First-principles data

compound & system & functional & remark & stable charge state for E_F from E_V to E_C in Si0.75Ge0.25 [e] \\
\hline
B on Si's site with added H near the interface of HfO2/SiO2 on Si0.75Ge0.25(001) strained to Si & 0.0 Å into the Si0.75Ge0.25 from interface 1, the upper (001) face of Si0.75Ge0.25 against SiO2 & HISS & one site in one model; shallow levels aren't counted & 0.00 \\